According to B3LYP-D4/C-PCM with 12 explicit outer waters, aqueous [YF6]³⁻ (octahedral, singlet) has an average Y–F bond length of 2.210 Å, a number of H-bonds donated to outer-shell waters of 0.00 and a number of H-bonds accepted by the solute from the outer waters of 12.